First-principles data

Crystal & Symmetry & System & measured & Theory & Result \\
\hline
GaLuO$_{3}$ & R3c & - & GaLuO3 (phase not stated): density 8.8 g/cm³ & r2SCAN meta-GGA & a-axis length 5.333 Å; c lattice constant 13.59 Å; density ρ 8.714 g/cm3; mean nearest-neighbour distance 1.987 Å; separation of the closest pair of atoms 1.939 Å \\
SSeTi$_{2}$ & Imm2 & substitutional Te impurity at the Se site (Te$_\text{Se}$), 25% Te & - & r2SCAN meta-GGA & a-axis length 3.381 Å; b-axis length 6.688 Å; c lattice constant 5.860 Å; ⟨d⟩ from the doped site to its 6 NNs 2.656 Å; relative change in volume per atom 3.423 % \\